1. SiO2 on Si(110), Si dangling bond (backed by three Si, a centre of the Pb family) near the interface, 0.9 Å into the Si from interface 1, total charge 0, reaction: Si• + NH3 → Si-NH2 + H: LC-ωPBE (remark: one path at one site in one model; the bonds that change differ from those named; the released atom ends up bonded, not free; the products have a lower arrangement; not checked against measurements) EFS relative to neutral DB + NH3(g) 0.61 eV